DFT results

We ran DFT-PBEsol on HfZrTiN3 in Fmm2 and found that its unit-cell edge length a is 4.435 Å, its b is 4.447 Å, its c-axis lattice parameter is 13.32 Å, its density ρ is 9.091 g/cm³, its ⟨d_NN⟩ is 2.170 Å and its average bond length from Hf to its 6 closest atoms is 2.214 Å.
When the point defect Al(Si) (6-fold site) in ReNbSi in P31m (1 out of 9) is calculated with DFT-r2SCAN, the unit-cell edge length a is 6.832 Å, the c-axis lattice parameter is 3.325 Å, the average bond length at the dopant site (6 nearest neighbors) is 2.469 Å and the relative variation of the volume per atom is 0.598 %.
We ran r2SCAN+D3(BJ) on the point defect Sn(As) (3-fold site) in arsenic trisulfide (As2S3) in C2/m (8.33% Sn-doped) and found that its unit-cell edge length a is 13.28 Å, its b is 3.569 Å, its c-axis lattice parameter is 9.249 Å, its average bond length at the dopant site (3 nearest neighbors) is 2.633 Å and its relative variation of the volume per atom is 0.614 %.
We ran DFT-PBEsol on the point defect N(O) (next to 1 Hf and 2 Ti) in HfGeZrTiO8 in Pm (6.25% N-doped) and found that its unit-cell edge length a is 4.682 Å, its b is 3.099 Å, its c-axis lattice parameter is 9.390 Å, its average bond length at the dopant site (3 nearest neighbors) is 2.053 Å and its relative variation of the volume per atom is 0.745 %.